Simulation summary

Q: What does hybrid DFT (HSE06) give for RbCr5S8 (C2/m)?
A: The magnetization M is 1.07 μB/atom.